Calculated properties

CaAl2O4 [P21/m], Sc substituting for Ca, 1 in 4 / WC / net spin magnetic moment per cell 1 Bohr magnetons / largest local magnetic moment (spin contribution) 0.469 Bohr magnetons
Cs4O5At [I4], F substituting for O (site 2 of 2), 1 in 15 / r2SCAN / substitution energy -3.51 eV
indium aluminum arsenide In4AlAs5 [I-4], Ga-for-In substitution (Ga_In), 1 in 16 / r2SCAN / unit-cell parameter a 9.471 Å / length of lattice vector c 5.997 Å / mean dopant-site bond length (CN = 4) 2.487 Å / relative variation of the volume per atom -1.092 %
NaLiCaMgBr6 [R3] / PBEsol+D3(BJ) (remark: doubtful: it includes the strain energy of another functional's geometry) / enthalpy of formation -1.92 eV/atom
yttrium indium phosphide Y2InP [R-3m], (11-20) surface plane, 3.9 Å film / r2SCAN / work function Φ 3.26 eV
Ge2Se10Sn3 [P-1], neutral native Sn interstitial (Sn_i), 30-atom cell / SG4 / theoretical energy of the lowest unoccupied state relative to the highest occupied state 0.000 eV
strontium calcium niobium oxide SrCaNb2O6 [I-42m] / PBEsol / DOS near EF (about ±0.4 eV) 0.282 states/eV per atom
zirconium gallium oxide Zr3GaO [Cmcm] / r2SCAN / enthalpy of formation -1.51 eV/atom
Hg2GeTe4 [Fmm2] / PBEsol / volume 33.5 Å³ per atom
lead iron niobium oxide Pb2FeNbO6 [Fm-3m] / r2SCAN / volume 12.8 Å³ per atom
F3GeK, thin (100)-oriented layer, about 14 Å thick (on the ordered crystal's own axes), with Na for the outermost K / HISS / theoretical band gap Eg 4.82 eV
α-molybdenum(VI) oxide [Pnma], Fe-for-Mo substitution (Fe_Mo), 6.25% Fe / LDA (remark: doubtful: the cells may differ in a second way, such as a distortion that only some of them made, so their differences needn't come from the stated change) / net spin magnetic moment per cell 4 Bohr magnetons / largest local magnetic moment (spin contribution) 3.126 Bohr magnetons
magnesium cyanamide (11-20) surface [P63/mmc], 4.9 Å film / r2SCAN / surface formation energy 0.90 J/m²
hafnium zirconium nitride HfZr2N [Cmc21], neutral N monovacancy (V_N), 32-atom cell, from the pure elements / r2SCAN / formation energy 4.17 eV
intermetallic ScRuNiZn (110) surface [F-43m], 4.3 Å film / HISS (remark: doubtful: it includes the strain energy of another functional's geometry) / surface formation energy 1.72 J/m²
ZnAl2O4 spinel [Fd-3m], H substituting for O, 1 in 16 / MACE-MPA-0 (machine-learned potential) / substitution energy 5.05 eV